Calculated properties

Q: What does LDA on r²SCAN+rVV10 geometries give for a nonpolar o-phase (Pbcn) ZrO2 (011) film with 8 layers of metal ions and vacuum on both sides (indexed on a 5.0 × 5.6 × 5.2 Å cell, with 2 H2O taken up on each face per 38 Å² cell) (remark: the same calculation in r2SCAN+rVV10 missed its lab check; the Pbcn crystal isn't quite a minimum; it may have no barrier to the lower form; only metastable)?
A: The specific surface energy (mean of both faces, relative to the crystal and free H2O at 0 K) is 0.20 J m⁻².